Simulation summary

## Y5MgRu4 (P4/mmm)
r2SCAN meta-GGA results
real dielectric function ε_1(633 nm): -3.5
ε″(633 nm): 13

## YScB4 (Immm)
r2SCAN meta-GGA results
real dielectric function ε_1(633 nm): 6.6
ε″(633 nm): 7.4

## La3Ga2 (P4/mbm)
r2SCAN meta-GGA results
real dielectric function ε_1(633 nm): -4.7
ε″(633 nm): 15

## YPt5Ge (P4/mmm)
r2SCAN meta-GGA results
real dielectric function ε_1(633 nm): 10
ε″(633 nm): 32

## Ti6NbIr5 (Immm)
r2SCAN meta-GGA results
real dielectric function ε_1(633 nm): 2.7
ε″(633 nm): 36

## Ti3Co2Zn3 (P-62m)
r2SCAN meta-GGA results
real dielectric function ε_1(633 nm): 3.4
ε″(633 nm): 27

## SrRuCuGe2 (I-4m2)
r2SCAN meta-GGA results
real dielectric function ε_1(633 nm): -0.17
ε″(633 nm): 15

## CuAl (P21/m)
r2SCAN meta-GGA results
real dielectric function ε_1(633 nm): -2.8
ε″(633 nm): 30

## Li2B24C (P-4n2)
r2SCAN meta-GGA results
real dielectric function ε_1(633 nm): 3.5
ε″(633 nm): 2.6

## PuSe (R-3m)
r2SCAN meta-GGA results
real dielectric function ε_1(633 nm): -1.5
ε″(633 nm): 8.6

## Re7B3 (P63mc)
r2SCAN meta-GGA results
real dielectric function ε_1(633 nm): 1.4
ε″(633 nm): 31

## Zr5Sb (C2/m)
r2SCAN meta-GGA results
real dielectric function ε_1(633 nm): -3.0
ε″(633 nm): 21